DFT results

Within DFT-r2SCAN, MnS in Cmc2₁, orthorhombic (uniaxial strain ε = +1.5% along [100]) is found to have a largest spin moment on one atom of 4.174 μB. In the lab, unstrained MnS (α, Fm-3m) shows an ordered moment of 5 μB (for Mn, low temperature, neutron diffraction).

Within DFT-PBE, La5Fe4Ni2Zn11 in Cmmm is found to have a largest spin moment on one atom of 1.810 μB.

Within DFT-HSE06, hexagonal FeTe is found to have a largest spin moment on one atom of 2.851 μB. Experimentally, FeTe (P4/nmm) has an ordered moment of 2 μB (for Fe, approximate, slightly off-stoichiometric).

Within DFT-PBE, NaTiSi2O6 in C2/c (-0.75% uniaxial strain along [100]) is found to have a largest spin moment on one atom of 0.837 μB, an energy relative to the unstrained cell of 0.377 meV/atom and a uniaxial stress, positive in tension of -1.202 GPa.

Within PBE+U, Lu2Y3V2O12 in C2/m is found to have a largest spin moment on one atom of 0.560 μB.

TiReS2Se2 in P3m1 was studied in DFT-r2SCAN, where its largest spin moment on one atom equals 0.693 μB.

Na₄Fe₃NiO₈ in R-3m, rhombohedral was studied in DFT-r2SCAN, where its largest spin moment on one atom equals 4.040 μB.

Within DFT-r2SCAN, RbAgFeO₂ in Cccm, orthorhombic is found to have a largest spin moment on one atom of 3.800 μB.